Simulation summary

ZnAg5 (P4/mmm, #123) by PET-OMAD-S (machine-learned potential) → compression modulus 113 GPa
CdSc2S4 (P-42m, #111) by DFT-PBEsol → compression modulus 29 GPa
MgNb2Ni3 (P4/mmm, #123) by DFT-PBEsol → compression modulus 157 GPa
KNaAu2S2 (Amm2, #38) by DFT-PBEsol → compression modulus 15 GPa